Simulation summary

| Formula | Space group | System | Method | Remark | Result |
|---|---|---|---|---|---|
| cubic Ni3Si | Pm-3m | carbon diffusing interstitially | r2SCAN+rVV10 on rescaled r2SCAN geometries | not checked against measurements | migration barrier for 3D diffusion without ZPE correction 2.15 eV; migration energy E_m for three-dimensional diffusion including r2SCAN ZPE 2.09 eV |
| cubic Al3Sc | Pm-3m | fluorine diffusing interstitially | RPBE on rescaled r2SCAN geometries | not checked against measurements | migration barrier for 3D diffusion without ZPE correction 0.51 eV; migration energy E_m for three-dimensional diffusion including r2SCAN ZPE 0.50 eV |
| cubic NiAl | Pm-3m | hydrogen diffusing interstitially | r²SCAN | not checked against measurements | migration barrier for 3D diffusion without ZPE correction 0.55 eV; 3D migration energy barrier E_m with zero-point correction 0.55 eV |